Calculated properties

| Crystal | Space group | Case | Theory | Remark | Result |
|---|---|---|---|---|---|
| CaGa2SnO6 | R-3 | electrons | HSE06+SOC | - | peak thermoelectric power factor per relaxation time at 300 K 2.5 ×10¹⁰ W/(m K² s); peak thermoelectric power factor per relaxation time at 600 K 7.1 ×10¹⁰ W/(m K² s); peak thermoelectric power factor per relaxation time at 900 K 13 ×10¹⁰ W/(m K² s) |
| orthorhombic Ba2Pb | Pnma, no. 62 | electron carriers | r²SCAN+SOC | The undoped crystal's own electrons and holes change the coefficient by 10 μV/K or more up to 10¹⁸ per cm³ at 300 K, up to 10¹⁹ at 600 K and up to 10²⁰ at 900 K, and the second set's often at heavier doping and lower temperature too. Those values hang on the gap, and on giving electrons and holes the same relaxation time. r2SCAN usually makes a gap too narrow. HSE06 gives these bands a gap of 0.28 eV | Seebeck coefficient (1e+18 cm⁻³ doping, 300 K) -282 μV K⁻¹; Seebeck coefficient (1e+19 cm⁻³ doping, 300 K) -166 μV K⁻¹; Seebeck coefficient (1e+20 cm⁻³ doping, 300 K) -59 μV K⁻¹; Seebeck coefficient (1e+21 cm⁻³ doping, 300 K) -34 μV K⁻¹ |
| orthorhombic BaTm2S4 | Pnma, no. 62 | calculated at 600 K | r²SCAN+rVV10 | - | median mean free path of heat-carrying phonons 22 nm; median phonon group velocity (heat-carrying modes) 2.2 km s⁻¹; thermal-conductivity-weighted median phonon lifetime 9.7 ps |
| TlAgI2 | I4/mcm | - | r²SCAN+rVV10 | - | calculated spin-orbit-corrected direct band-gap energy 1.45 eV |
| In2WO6 | P42/mnm | - | r2SCAN | - | calculated band gap Eg 2.04 eV |
| rhombohedral GeSb2Te4 | - | Ge(3d5/2) photoemission peak | HSE06 | - | binding energy with respect to the top of the valence band 29.40 eV |
| triclinic BaCu2SiSeS3 | P1, no. 1 | - | r2SCAN | - | frequency of the highest phonon mode 533 cm-1; maximum ωLO(Γ) 533 cm-1; mean vibrational frequency 198 cm-1; θD (from mean phonon frequency) 380 K; widest phononic band gap 99 cm-1; E_ZPE 36.9 meV per atom |
| BN | P-6m2 | - | r²SCAN and r²SCAN+rVV10 | signs depend on the cell's orientation | ionic contribution to the clamped EO tensor element r22 1.22 pm/V |
| orthorhombic KAgNpS3 | Cmcm, no. 63 | calculated at 300 K | r2SCAN | - | frequency at 50% cumulative lattice thermal conductivity for 100 nm grains 45 cm-1; frequency at 90% cumulative lattice thermal conductivity for 100 nm grains 103 cm-1 |
| triclinic SrMo2O5(SeO3)2 | P-1, no. 2 | - | r²SCAN+rVV10 | - | E_f -1.87 eV atom⁻¹ |
| tetragonal AgCd2GaSe4 | I-42m, no. 121 | - | HSE06+SOC | - | undoped Seebeck coefficient α at 900 K (scattering rate ∝ DOS) -768 μV K⁻¹ |
| orthorhombic SrCa3S4 | Cmmm, no. 65 | electron carriers | r²SCAN+SOC | - | Seebeck coefficient (1e+18 cm⁻³ doping, 600 K) -593 μV K⁻¹; Seebeck coefficient (1e+19 cm⁻³ doping, 600 K) -396 μV K⁻¹; Seebeck coefficient (1e+20 cm⁻³ doping, 600 K) -206 μV K⁻¹; Seebeck coefficient (1e+21 cm⁻³ doping, 600 K) -65 μV K⁻¹ |
| monoclinic Sn3GeS4 | Pm, no. 6 | calculated at 300 K | r²SCAN+rVV10 | - | lattice contribution to the thermal conductivity 2.2 W/m-K; isotope-pure lattice thermal conductivity (LTC) 2.3 W/m-K; lattice thermal conductivity at a grain size of 100 nm 1.7 W/m-K; lattice thermal diffusivity αL 1.4 mm²/s; isochoric heat capacity per unit volume 1.65 MJ/(m³ K); anharmonic phonon line width in % of frequency (heat-capacity-weighted average) 2.1 |
| orthorhombic MnThSe3 | Cmcm, no. 63 | calculated at 300 K | r2SCAN | - | median mean free path of heat-carrying phonons 11 nm; median phonon group velocity (heat-carrying modes) 2.0 km s⁻¹; thermal-conductivity-weighted median phonon lifetime 4.8 ps |
| monoclinic NbO2 | P21/c, no. 14 | - | r2SCAN | - | phonon-induced slope of Eg(T) at 300 K without thermal expansion -0.17 meV/K; band gap ZPR at fixed lattice parameters -154 meV; fixed-lattice el-ph ΔEg(300 K) including ZPR -173 meV |
| monoclinic Cu2MgSiTeSe3 | Cm, no. 8 | - | HSE06+SOC | - | undoped Seebeck coefficient at 900 K -551 μV K⁻¹ |